Simulation summary

| compound | space group | functional | result |
|---|---|---|---|
| InPdLa₄ | F4̄3m | DFT (r2SCAN) | mean Bader basin volume (La) 30.2 Å³; mean Bader basin volume (Pd) 31.9 Å³; mean Bader basin volume (In) 35.1 Å³ |
| Au₄Ag₄Pd | I4/mmm | DFT (r2SCAN) | mean Bader basin volume (Pd) 16.0 Å³; mean Bader basin volume (Ag) 15.8 Å³; mean Bader basin volume (Au) 18.5 Å³ |
| MoSrBa₂O₆ | Fm3̄m | DFT (r2SCAN) | mean Bader basin volume (Ba) 24.5 Å³; mean Bader basin volume (Sr) 14.8 Å³; mean Bader basin volume (Mo) 8.2 Å³; mean Bader basin volume (O) 14.5 Å³ |
| RhNaCs₂Br₆ | P3̄m1 | r2SCAN+rVV10 | mean Bader basin volume (Cs) 38.8 Å³; mean Bader basin volume (Na) 8.6 Å³; mean Bader basin volume (Rh) 14.7 Å³; mean Bader basin volume (Br) 36.4 Å³ |